- CuAu3 [Pm-3m], (111) surface, 9.2 Å film: PBE calculated E_g 0.00 eV; vs expt.: bulk CuAu3 (ordered L1_2, Pm-3m): band gap = 0 eV (metallic, no gap)